Calculated properties

r2SCAN+D3(BJ) predicts that monoclinic HfPtSe4 (P2/m, no. 10) has a unit-cell parameter a of 6.067 Å, a unit cell dimension b of 3.741 Å, a c lattice constant of 6.195 Å, a D_calc of 8.145 g/cm^3, an average nearest-neighbor distance ⟨dNN⟩ of 2.565 Å and a β angle of the conventional unit cell of 91.59 deg. rSCAN gives trigonal ordered Hf0.5Ti0.5S2 (P-3m1, no. 164) (+2% biaxial strain parallel to (0001), zero out-of-plane strain) a calculated E_gap of 0.58 eV. r2SCAN predicts that CaAl2TiO6 (R32) has a volume per atom of 9.6 Å3/atom. r2SCAN gives Ge4S2SeTe (I-4m2) (at 4 GPa) a volume per atom of 20.9 Å3/atom. SevenNet-0 (machine-learned potential) predicts that tetragonal BaCuGaP2 (I-4m2, no. 119) (remark: without LO-TO splitting) has a highest phonon wavenumber at q = 0 (without LO–TO splitting) of 265 cm^-1. LDA gives hexagonal CoCuSn2 (P-6m2, no. 187) (-1% [11-20] uniaxial strain) a DOS near EF (about ±0.2 eV) of 0.715 states/eV per atom, a strain energy Es of 0.570 meV per atom and a stress along the uniaxial loading direction (positive for tension) of -0.968 GPa. RPBE predicts that NiAgIn4 (I422) has a calculated E_gap of 0.00 eV. Stillinger-Weber (force field) gives orthorhombic CdZn2S3 (Imm2, no. 44) (-0.5% (100) biaxial strain) a volume per atom of 21.2 Å3/atom. revPBE predicts that rhombohedral Ag2F3 (R-3c, no. 167) (remark: doubtful: it includes the strain energy of another functional's geometry) has a formation energy per atom of -0.93 eV/atom. PBEsol gives tetragonal FePt2Ni5 (P4/mmm, no. 123) (+1.5% (001) biaxial strain) a volume per atom of 11.9 Å3/atom. PBE predicts that tetragonal Co3Ni3Cd2C2 (P4mm, no. 99) (+1% (110) biaxial strain) has a strain along the (110) plane normal of -0.907 %. PBEsol predicts that a 2D slab of Bi2Te3 (+3% uniaxial strain along the shortest lattice vector, other dimensions fixed) has an ionization energy of 5.48 eV. PBEsol gives rhombohedral ScF3 (R-3c, no. 167) a calculated E_gap of 6.22 eV. PBE predicts that GeSiCSn (P3m1) has a DOS near EF (about ±0.2 eV) of 0.057 states/eV per atom. PBEsol predicts that Sr2RuSnO6 (I4/m) has a formation energy per atom of -2.04 eV/atom. LDA gives orthorhombic Te3MoO12 (Cmmm, no. 65) a volume per atom of 13.3 Å3/atom.